DFT results

* SiO2 (space group P6322): MACE-MPA-0 (machine-learned potential) E_form -2.98 eV atom⁻¹; vs experiment: SiO2 (alpha quartz, P3121): formation enthalpy -910.94 kJ/mol
* hafnium zirconium oxide HfZrO₄ (space group No. 65): GGA-PBEsol E_form -3.56 eV atom⁻¹
* Ga₈Te₂Se₃S₃ (space group No. 156): DFT-LDA (remark: doubtful: it includes the strain energy of another functional's geometry) E_form -0.51 eV atom⁻¹
* BiSb₃Se₃Te₃ (space group No. 8), 2D slab, 1-layer: r2SCAN+D3(BJ) E_form -0.17 eV atom⁻¹
* Ga₄SbAs₃ (space group No. 215): r²SCAN E_form -0.37 eV atom⁻¹
* intermetallic WMo₃ (space group No. 67): GGA-PBE E_form 0.00 eV atom⁻¹
* brookite TiO₂ (space group No. 61): SevenNet-l3i5 (machine-learned potential) E_form -3.03 eV atom⁻¹; vs experiment: formation enthalpy -941.8 kJ/mol (brookite, 298 K)
* Ga₂Al₂SbAs₃ (space group No. 6): PET-OMAD-S (machine-learned potential) E_form -0.29 eV atom⁻¹
* In₄AlN₂Sb₃ (space group No. 160): GGA-PBEsol (remark: doubtful: it includes the strain energy of another functional's geometry) E_form 0.25 eV atom⁻¹
* tetragonal BaO2 (space group I4/mmm): GGA-PBEsol E_form -1.96 eV atom⁻¹; vs experiment: formation enthalpy -634.3 kJ/mol (single crystal, 298 K)
* intermetallic NbW₂ (space group No. 65): PET-OMat-S (machine-learned potential) E_form -0.03 eV atom⁻¹
* Ge₅Si₃C₂ (space group No. 160): MACE-MPA-0 (machine-learned potential) E_form 0.41 eV atom⁻¹
* intermetallic Ti₁₂In₂GaSn (space group No. 187): GGA-PBEsol E_form -0.26 eV atom⁻¹
* intermetallic LaAg₂ (space group No. 227): PET-OMAD-S (machine-learned potential) E_form -0.27 eV atom⁻¹
* lanthanum yttrium zirconium oxide LaYZr₂O₇ (space group No. 74): LAK (remark: doubtful: it includes the strain energy of another functional's geometry) E_form -3.88 eV atom⁻¹
* Ge₃Sn₂SiN₈ (space group No. 5): DFT-LDA E_form -0.48 eV atom⁻¹